Computed values

Within HSE06, RuCoAl in Cmcm (under biaxial strain of -1.6% in the (001) plane) is found to have a net magnetization of 0.94 μB/atom.